dimerized silicon (100)-(2×1) with one Si–H bond per dimer atom, reaction Si-H* + ZrCl4 → Si-Cl* + ZrHCl3 (ligand's swap with surface hydrogen), cell area 1.18 nm² by HSE06-D3(BJ)//r2SCAN+rVV10 (remark: its k-points omit Γ, so the gap may be too wide) => calculated gap of the thin slab with its surface states (before the step) 2.12 eV, highest occupied level of the slab (before the step, relative to vacuum) -5.50 eV, lowest unoccupied level of the slab (before the step, relative to vacuum) -3.38 eV, calculated gap of the thin slab with its surface states (at the transition state) 2.10 eV, calculated gap of the thin slab with its surface states (after the step, with any gaseous product gone) 2.10 eV, highest occupied level of the slab (after the step, with any gaseous product gone, relative to vacuum) -5.72 eV
wurtzite Al0.67Sc0.33N(0001) film sandwiched between Ti-terminated TiN(111) electrodes under short-circuit conditions, 8 cation planes thick, ordered alloy with zigzag chains of the rarer cation, rock-salt TiN strained to fit the film, abrupt single-domain model, with 1 N added for each outermost cation at its top interface, polarized toward the top interface by LDA on r2SCAN+rVV10 geometries (remark: not checked against measurements; the electrode is strained by up to 5.6%; includes any change in the interface's reconstruction) => energy change from the stoichiometric interface (relative to N2 at 0 K, uncorrected) -2.85 eV per N added
Ru(0001) with 6.0 Cl per nm² on its terrace, etch step *RuCl2 + *Cl → RuCl3(g) (the Ru is an adatom, and takes Cl from the terrace), 1.01 nm² cell by r2SCAN+rVV10 (remark: not checked against measurements; the open-shell product is less sure; the product is barely a minimum) => desorption energy of the gaseous product 4.32 eV
hydrogenated amorphous silicon carbide (SiC:H) with 42% H (modelled as Si40C44H60), one H2 molecule by PBE0-D3(BJ) on r2SCAN+rVV10 geometries (remark: not checked against measurements; the glass is a bond-switching model) => solution energy at the lowest site (from the free gas, negative if bound, median over 5 cells) -0.13 eV
Mn at the interface of a Σ13 (431)[-111] symmetric tilt bicrystal of fcc Cu, dopant on Cu site, 3.07 dopant atoms/nm² by r2SCAN + Landauer transport (remark: this method missed its lab check on pure metals' clean boundaries; the functionals differ widely on the added resistance; what a magnetic solute adds depends strongly on the functional; may not be converged) => specific resistance of one spin channel alone (spin up) 0.297 fΩ m², specific resistance of one spin channel alone (spin down) 0.443 fΩ m²
SiCl4 on an AlN(10-10) slab terminated by one NH2 per top Al atom and one H per top N atom, undissociated, 1.08 molecules/nm² by ωB97M-V//r2SCAN+rVV10 (remark: not checked against measurements) => adsorption energy (negative if bound) -1.08 eV
interstitial O in amorphous InGaZnO4 (cooled at 3 K/ps), at a site where it rests at charge 0 as a peroxide ion, with O bonded to Ga at 1.92 Å, In at 2.22 Å, and O bonded to Ga at 1.94 Å, In at 2.14 Å by hybrid DFT (HSE06) (remark: a learned potential made the glass; not checked against measurements, and a related check on crystals missed; the RPA puts such levels lower in energy; one site in one model) => transition level below conduction band (0/-2) 0.63 eV
surface reaction Mo(NH3)Br4(ads) → Mo(NH3)Br3(ads) + Br(ads) on the Mo/N-terminated (001) plane of β-Mo2N by harmonic transition-state theory on RPBE//rev-vdW-DF2 (remark: further bonds break past the saddle) => log10 of the forward rate constant in s⁻¹ (200 °C) 10.2, log10 of the forward rate constant in s⁻¹ (300 °C) 10.6, log10 of the forward rate constant in s⁻¹ (400 °C) 10.9, log10 of the backward rate constant in s⁻¹ (300 °C, per site at unit coverages) 9.6